DFT results

RbTa3Mo6Si18N36 [P-6] | r2SCAN | volume: 13 Å³ per atom
rhombohedral NaCdIn₃(P₂S₆)₃ [R3, no. 146] | r2SCAN+rVV10 | bulk modulus: 25 GPa
hexagonal Ag₃Ni₂O₆ [P6₃/mcm, no. 193] | r2SCAN | bulk modulus: 129 GPa
(202̄1) hexagonal LuGa₃ surface [P6₃/mmc, no. 194] | r2SCAN+rVV10 | WF: 4.2 eV
monoclinic dysprosium sesquioxide | DD-r2SCANH (remark: 4f levels left out) | DD-r2SCANH minimum direct gap minus fundamental gap: 0.19 eV
Y3Ni25 [P-3m1] | r2SCAN | bulk modulus: 169 GPa
In2SbSe2 [C2/m] | HSE06 | theoretical smallest direct gap: 1.36 eV | theoretical electronic band gap E_g with SOC included: 1.02 eV
orthorhombic RbCa₂₃BiZr₃O₃₂ [Fmm2, no. 42] | r2SCAN0 | theoretical VBM–CBM gap: 5.2 eV
hexagonal Zr₂Ni₁₂P₇ [P6̄, no. 174] | r2SCAN | magnetization M: 0.0 μB/atom
tetragonal Zr₄Nb₄Si₈Sb₄Se₃S [P4mm, no. 99] | r2SCAN | shear modulus G: 86 GPa | Young's modulus (Y): 208 GPa
K2TiS3 [C2/c] | r2SCAN+rVV10 | shear modulus G: 13 GPa | Young's modulus (Y): 33 GPa
monoclinic Cu₂MgHfO₄ [P2/m, no. 10] | r2SCAN | shear modulus G: 49 GPa | Young's modulus (Y): 132 GPa
(101) tetragonal BaLa₂V₂O₇ surface [I4/mmm, no. 139] | r2SCAN | r2SCAN-calculated energy of nondissociative adsorption of H₂: -0.20 eV
K2NiF4-type calcium orthosilicate | r2SCAN | magnetization M: 0.0 μB/atom
cubic Lu₃InO₆ [Ia3̄, no. 206] | HSE06 | theoretical VBM–CBM gap: 4.0 eV
trigonal KZr₂S₃ [P3̄m1, no. 164] | r2SCAN | average surface energy γ_avg of the Wulff particle: 0.46 J/m2 | flatness of the Wulff polyhedron: 1.02 | equilibrium crystal shape (ECS) elongation: 1 | equilibrium crystal shape (ECS) sphericity Ψ: 0.83 | E_form (5 nm NP): -1.670 eV per atom